According to r2SCAN+rVV10, Y,F-codoped polar orthorhombic Hf<sub>0.5</sub>Zr<sub>0.5</sub>O<sub>2</sub> (Pca2₁) with Y on 12.5% of cation sites and F on 6.25% of anion sites (no applied stress, one SQS realization with cell contents Hf<sub>14</sub>Zr<sub>14</sub>Y<sub>4</sub>O<sub>60</sub>F<sub>4</sub>) has a calculated density of 7.808 g/cc and an effective IR-active phonon frequency of 302 cm⁻¹. At the r2SCAN+rVV10 level, a surface Si atom (bonded to H and 2 Si, and to Br of the adsorbate; 0.6 Å above the adsorbate-free surface's top heavy atom) beside reacted Br2 (split into 2 × Br (on Si)) on (111) face of silicon whose topmost atoms each carry a single hydrogen atom (surface coverage 0.87 nm⁻²) (remark: other products may be lower) shows an internuclear distance of the silicon-hydrogen bond of 1.49 angstrom, a Si-Si bond length (min) of 2.35 angstrom, a largest bond length d(Si–Si) of 2.36 angstrom and a bond length between surface Si and adsorbate Br of 2.25 angstrom. At the r2SCAN+rVV10 level, the removal of one surface atom as Ge(g) on O adsorbed at 1.5 per nm² on H-terminated Ge(110) (one H on each top Ge) (cell area 1.36 nm²) (remark: not checked against measurements; an upper bound) shows a removal energy at the easiest site found, with any ligands taken from the surface of 5.81 eV. According to PBEsol ΔSCF on r2SCAN+rVV10 geometries, an F atom (bonded to Ti) of intact adsorbed TiF4 on clean α-Al<sub>2</sub>O<sub>3</sub>(0001) surface (surface coverage 0.73 nm⁻²) (remark: not checked against measurements; partly dissociated, with a bond stretched by over 18%; less sure, as electrons probably drifted into a level that the hole pulls down) has a F 1s BE shift (reference: F attached to Ti in TiF<sub>4</sub> vapor) of -3.29 eV. According to RPBE//rev-vdW-DF2, the reaction Co(iPr-dad)2(g) + 8 SiH2I2(g) → CoSi2(s) + 2 CH3CCH(g) + 3 C2H4(g) + 6 SiI2(g) + 4 HCN(g) + 10 H2(g) + 4 HI(g) (iPr-dad: 1,4-diisopropyl-1,4-diazabutadiene) (remark: this method missed its lab check, putting depositions too far uphill) has a ΔE<sub>elec</sub> of reaction of 18.77 eV, a ΔG at 200 °C with each gas at 1 bar of 2.69 eV, a ΔG at 300 °C with each gas at 1 bar of -0.20 eV and a ΔG at 400 °C with each gas at 1 bar of -3.10 eV. At the level of a collision-limit estimate on ωB97M-V//PBE0-D3(BJ), the gas-phase reaction ZnMePh → ZnMe + Ph (remark: not checked against measurements) shows an upper limit of log10 k∞ (k∞ in s⁻¹) at 200 °C of -20.1, an upper limit of log10 k∞ (k∞ in s⁻¹) at 300 °C of -13.4 and an upper limit of log10 k∞ (k∞ in s⁻¹) at 400 °C of -8.7. At the rev-vdW-DF2 level, an adlayer of atomic C on Al/Cu-terminated η2-CuAl(001) (axes b < c < a) (1.23 nm² cell) (remark: the surface itself rearranges; lies above a mixture of thinner and denser layers in rev-vdW-DF2) shows a surface work function at 8.9 adsorbates/nm² of 4.29 eV and a mean Bader partial charge summed over each adsorbate, at 8.9 adsorbates per square nanometer of -2.19 e. According to DD-r2SCAN, a fluorine–hydrogen defect pair (F<sub>N</sub>–H<sub>i</sub>) in GaN (total magnetic moment 0 μB for q = +3 and 1 μB for q = +2) (remark: one charge is never the lowest (negative U); the pair isn't bound at some charges; one vibration describes it poorly; such values missed their lab check) has a HR factor, q = +3, starting at the q = +2 geometry of 41, an effective phonon frequency ħΩ for charge state +3 in the +3/+2 configuration coordinate diagram of 29 meV, an effective phonon frequency ħΩ for charge state +2 in the +3/+2 configuration coordinate diagram of 29 meV and an emission FWHM at 0 K for hole capture in charge state +2 of 0.49 eV. According to HISS, Cu_In near the a-HfO<sub>2</sub>/a-In<sub>3</sub>GaZn<sub>2</sub>O<sub>8</sub> interface (0.6 Å into the amorphous In3GaZn2O8 from interface 2, at a site bonded to 6 O, Fermi level at the VBM of amorphous In3GaZn2O8, against fcc Cu and tetragonal In) (remark: one site in one model; includes a wider rearrangement of the stack; a broken-symmetry spin state; a hybrid's energy for a metal is a doubtful reference; not checked against measurements) has a formation energy for a defect charge of +2 of 0.90 eV. According to HSE06, a substitutional rhenium impurity at the zinc site in ZnSe (remark: spin-orbit coupling matters here, and is left out; less sure for a partly filled d or f shell; the host's gap may be too narrow) has a (+1/+2) thermodynamic transition level above the valence band edge of 0.46 eV, a (+1/+2) thermodynamic transition level below the conduction band edge of 1.96 eV, a (0/+1) thermodynamic transition level above the valence band edge of 1.48 eV and a donor ionization energy (0/+1) of 0.94 eV. At the r2SCAN+rVV10//rev-vdW-DF2 level, the splitting of surface-bound Ru(CH3CH(CH2)CH3)Cl3 into RuCl3 and CH3CH(CH2)CH3 adsorbates on the aluminum/ruthenium-terminated (110) face of RuAl (remark: the same calculation in rev-vdW-DF2 missed its lab check; the slab's lower magnetic state isn't used) shows an activation energy from the adsorbed reactant of 0.81 eV. According to optB88-vdW//rev-vdW-DF2, the reaction COH* → OH* + C* on Al-terminated Ni2Al3(10-11) (remark: the same calculation in rev-vdW-DF2 missed its lab check) has an activation energy from the adsorbed reactant of 0.08 eV. According to rev-vdW-DF2, the reaction Ir(C2H4)2(acac)* → Ir(C2H4)(acac)* + C2H4* on Ir(111) precovered with 2.5 acac per nm² (1.61 nm² cell, acac: acetylacetonate) (remark: this method missed its lab check on clean surfaces' barriers; the barrier may be far too high, as the path may not begin at the reactant's lowest pose) has an activation energy from the adsorbed reactant of 1.68 eV and an E<sub>TS</sub> relative to the gas-phase reactant of 0.78 eV. At the r²SCAN level, Mg on Si's site next to Si on N's site in beta-Si3N4 [P63/m] (charge +1, on the N site with 3 Si at 1.73 Å, atom: N with 3 Si at 1.75 to 1.88 Å and 1 Mg at 2.20 Å, 1.9 Å from the defect) shows a N Bader charge q (ground state) of -2.33 e and a defect-induced change in the Bader charge on nitrogen of -0.02 e. At the HSE06 on r2SCAN geometries level, a Zn atom (bonded to 4 O; 2.53 Å from the defect) at interstitial H (charge -1; as a hydroxyl; nearest metals Zn at 2.3 Å, Zn at 2.5 Å, In at 2.8 Å, Zn at 3.3 Å and In at 3.3 Å) in amorphous In-Zn-O with In:Zn = 1:1 (remark: such values missed their lab check; a learned potential made the glass; it may ionize in a larger cell; metals trap two of the electrons, and in HSE06 such forms are almost never as stable as charge +1) shows a ⁶⁷Zn quadrupole coupling constant (C_Q) of 20.3 MHz. According to optB86b-vdW, a ZrSSe (S-Zr-Se from the bottom) on SnS<sub>2</sub> bilayer sliding from AbC AcB to AbC BaC stacking (site letters run upward, cations lowercase and anions uppercase, layers constrained to equal in-plane lattice constants) (remark: not checked against measurements; sensitive to the choice of valence shells) has a work of separation of the AbC BaC stacked bilayer of 20.96 meV/Å^2, an energy barrier for layer sliding, leaving AbC BaC stacking of 23.01 meV per unit cell, an area-normalised sliding barrier from the AbC BaC stacking of 1.953 meV/Å^2, an energy barrier for layer sliding, leaving AbC AcB stacking of 7.83 meV per unit cell and a maximum restoring shear stress for interlayer sliding away from AbC BaC stacking of 406 MPa. At the LAK on r2SCAN geometries level, an O atom (bonded to 1 In and 2 Ga at 1.85 to 2.15 Å) in amorphous In-Ga-O with In:Ga = 1:5 (defect-free, melt-quenched sample 7) (remark: such values missed their lab check; a learned potential made the glass) shows a NQCC C_Q for ¹⁷O of 3.92 MHz. According to GGA-PBEsol, cubic ZrN [Fm-3m] (under [210] uniaxial tensile stress) has a true tensile stress at 15% strain of 33.8 GPa, a true tensile stress at 16.2% strain of 33.9 GPa, a true tensile stress at 17.5% strain of 33.8 GPa and a true tensile stress at 20% strain of 32.7 GPa. According to LAK on r2SCAN geometries, S-substituted BP (F-43m, P-site dopant fraction 3.12%, dopant concentration 1.3×10²¹ cm⁻³) (periodic dopants in charge state q = 0, undoped lattice parameters from r2SCAN, w/o SOC) (remark: the same calculation in HSE06 missed its lab check) has a computed host band gap change from the same number of free electrons alone (jellium countercharge, no dopant atoms) of -0.011 eV, an optical effective mass of the undoped host with the same number of electrons added in a jellium background of 0.416 m0 and a bare plasma frequency ω<sub>p</sub> of the dopant-free host with equally many electrons in jellium of 2.11 eV. At the r2SCAN molecular dynamics level, the recoil ejection of Br from the surface of amorphous HfO2 with 6.7 OH per nm², then modified (OH replaced by Br: 0.8 per nm²) (kick along the outward normal to the Br atom, which has 1 Br-Hf bond to the surface and is outermost, 1.19 nm² cell at 0 K, one trajectory after a recoil of 5.808 eV) (remark: a learned potential made the glass) shows a max. Br restoring force of 1.54 eV/Å, an outward z-displacement of Br at max. force of 0.81 angstrom, an ejection angle from the surface normal as the Br clears the surface of 7 deg, a lateral KE of the ejected Br as it comes clear of 0.03 eV, an E<sub>k</sub>(slab) when the Br gets clear of the surface of 0.08 eV and a largest slab-atom displacement at the moment the ejected Br comes clear of 0.50 angstrom. At the r2SCAN + T-matrix and Boltzmann transport level, interstitial F in zinc-blende GeSi [F-43m] (ordered model, charge +1, no free-carrier scattering, 1e20 defects/cm³) (remark: this method missed its lab check on dopants that give free carriers; the real, disordered material conducts heat much less well; rough, as an atom is too loosely held to be harmonic; its structure depends on the supercell's size) shows a relative reduction in κ<sub>ph</sub> (300 K) of 52 % and an increase in thermal resistivity at 300 K of 8.6 m K/kW. At the HISS level, Ga on Si's site near the interface of Si3N4 on the polar faces of Al0.25Ga0.75N (2.8 Å into the amorphous Si3N4 from interface 2, the N face, (000-1), of Al0.25Ga0.75N against Si3N4, at a site bonded to 4 N) (remark: one site in one model; one charge is only metastable; the glass itself may hold the carrier; not converged with the cell's size; the same calculation in HSE06 missed its lab check) shows an ε(-1/-2) − E<sub>VBM</sub>, Al<sub>0.25</sub>Ga<sub>0.75</sub>N of 5.59 eV, an ε(-1/-3) − E<sub>VBM</sub>, Al<sub>0.25</sub>Ga<sub>0.75</sub>N of 5.28 eV and an ε(-2/-3) − E<sub>VBM</sub>, Al<sub>0.25</sub>Ga<sub>0.75</sub>N of 4.97 eV. At the RPBE level, Ti2AlC [P63/mmc] (MAX-phase structure, in tension along [2-1-10], other stresses relaxed) shows a true tensile stress at 1% strain of 2.64 GPa, a true tensile stress at 2.5% strain of 6.33 GPa, a true tensile stress at 5% strain of 11.8 GPa, a true tensile stress at 7.5% strain of 16.6 GPa, a true tensile stress at 10% strain of 20.6 GPa and a true tensile stress at 12.5% strain of 24.0 GPa. At the PBEsol on r2SCAN geometries level, Li_Ir in a-Ir<sub>45</sub>Ta<sub>55</sub> (mean value over the sites sampled) (remark: not checked against measurements; a learned potential made the glass; only 1 site gave a value; sites were chosen for an easy hop of the host's atom) shows a jump barrier into an adjacent iridium vacancy of 1.08 eV. At the HSE06+D3(BJ) level, an O dangling bond (backed by one Hf) with added H near the interface of amorphous HfO2 on monolayer WS2 (2.0 Å into the amorphous HfO2 from interface 1) (remark: one site in one model; shallow levels aren't counted; a lower structure may be missing) shows a stable charge state across the band gap of monolayer WS<sub>2</sub> of 0.00 e. At the r2SCAN ΔSCF on r2SCAN+rVV10 geometries level, a C atom (bonded to H, 2 C and Co; one of 3 alike) of intact adsorbed CoCp2 on uncovered (111) face of rhodium (surface coverage 1.01 nm⁻²) (remark: not checked against measurements; partly dissociated, with a bond stretched by over 18%; includes a rearrangement of the slab) shows a C 1s BE shift from C with 4 bonded H neighbors in CH<sub>4</sub> vapor (WF of the adsorbate-free surface added) of -1.31 eV, a C 1s binding-energy shift excluding final-state relaxation, with the pre-adsorption surface work function added (reference: C bonded to 4 H in gas-phase CH<sub>4</sub>) of 2.57 eV and a final-state (FS) term of the C 1s CLS (ref. C bound to 4 H in CH<sub>4</sub> gas, adsorbate-free surface WF added) of -3.88 eV. According to LAK, H_O in an amorphous HfO<sub>2</sub>/amorphous SiO<sub>2</sub> stack between TiN(001) electrodes with 1.7 excess O per nm² (10.9 Å from the electrode's outer plane at interface 1 (with the amorphous HfO2) and 1.3 Å from the boundary between the oxides, in the amorphous HfO2, at a site bonded to 3 Hf, 8.6×10¹³ per cm²) (remark: one site in one model; another charge is nearly as low; unstable Bader basins) has a defect-to-electrode electron transfer (Bader charge analysis) of -0.42 and a Bader effective charge of the H atom (negative = electrons gained) of -0.57 e. At the r²SCAN level, an O atom (of a hydroxyl; neighbours Ga at 1.89 Å (which has 4 O), In at 2.33 Å (6 O), In at 2.35 Å (6 O); H at 1.003 Å; 1.0 Å from the defect) at interstitial H (charge +1; as a hydroxyl; nearest metals Ga at 2.3 Å, In at 2.4 Å, Ga at 2.6 Å, In at 3.0 Å and In at 3.4 Å) in amorphous In-Ga-O with In:Ga = 2:1 (remark: not checked against measurements; a learned potential made the glass; without the cell's charged background, about 0.2 eV higher per unit of positive charge; with the core hole its sign may differ) shows an O 1s binding energy shift in the initial-state approximation, relative to the O mean in the pristine film of 0.82 eV and a defect-induced initial-state shift in the O 1s binding energy of the same atom of 1.17 eV. According to DD-r2SCAN, Hf on Al's site next to Zn on Al's site in wurtzite AlN [P63mc] (in its lowest form at each charge) (remark: not checked against measurements) has a V<sub>rel</sub> (q = +1, E<sub>F</sub> = VBM) of 11.9 Å3, an Ω<sub>rel</sub> for q = +1 with E<sub>F</sub> at the conduction-band minimum of 18.9 Å3, a biaxial strain coefficient of the formation energy ((001) plane, tensile strain positive) in charge state +1, Fermi energy at the valence-band maximum of -248 meV/%, a minimum ∂E<sub>form</sub>/∂ε over orientations, uniaxial tension along [100] with lateral relaxation, charge state +1, Fermi level at E<sub>v</sub> of -89 meV/% and an upper limit over orientations of the formation energy vs. tensile strain slope, uniaxial stress along [100], charge +1, Fermi energy at the valence band edge of -88 meV/%. At the r2SCAN+rVV10//rev-vdW-DF2 level, CHC adsorbed on the (010) surface of ScSi with mixed Sc/Si termination (lattice parameters c < a < b) (remark: the same calculation in rev-vdW-DF2 missed its lab check) shows a formation energy w.r.t. CH<sub>4</sub>(g) + H<sub>2</sub>(g) of 3.29 eV. According to r2SCAN-D4//ωB97X-D3(BJ), gaseous Re(HCOO)Cl4 (remark: the singlet is spin-contaminated, so the true gap may be twice this; strong spin-orbit coupling is left out) has a singlet–triplet gap (E<sub>S</sub> − E<sub>T</sub>) of 31.7 kJ/mol. According to rev-vdW-DF2, an ordered monolayer of the carboxylic acid C5H10O2 (R-COOH → RCOO* + H*, R = butyl, H* on a surface anion) on clean rutile TiO<sub>2</sub> (110) surface (surface density 5.23 molecules per nm², 2 in each cell) (remark: this kind of calculation missed its lab check; sensitive to the slab's thickness; such changes were mostly too negative; not every molecule is bonded to the surface; protons moved, so the layer isn't quite the equation's product) has a work function shift ΔΦ on coating (vacuum-level step, excluding band bending) of -2.05 eV.